Q: What does r2SCAN meta-GGA give for LiAlSe2 in I-42d, no. 122?
A: The magnetic moment per atom is 0.00 μB per atom.

Q: What does r2SCAN meta-GGA give for CaEu2SnS4 in Cmmm, no. 65?
A: The formation energy is -1.91 eV per atom.